Calculated properties

Task: estimate the r2SCAN on r2SCAN+rVV10 geometries result for a surface O atom (bonded to Zn, and to Si of the adsorbate; accepting 2 H bonds from O; 0.1 Å above the adsorbate-free surface's top heavy atom) beside the adsorbed product of the step O-H* + SiH2Cl2 → O-SiH2Cl* + HCl on hydroxylated wurtzite-phase ZnO(10-10) carrying 3.0 terminal and 3.0 bridging OH with 3.0 co-adsorbed H₂O per nm² (coverage 0.75 per nm²) (remark: the product may have lower forms).
Answer: ground-state q_Bader(O) -1.50 e and Bader charge of O with the core hole (hole charge included) -0.88 e

Task: estimate the PBEsol ΔSCF on r2SCAN+rVV10 geometries result for a C atom (bonded to 3 H and O) of intact adsorbed MeOH on hydroxylated β-Ga₂O₃(010) at a terminal OH coverage of 5.8 nm⁻² and a bridging OH coverage of 5.8 nm⁻² (coverage 0.73 per nm²) (remark: its lab check passed, but had no case like this).
Answer: binding energy Eb of the carbon 1s level with respect to the vacuum level of the surface without adsorbates (calibrated to one measured line) 291.78 eV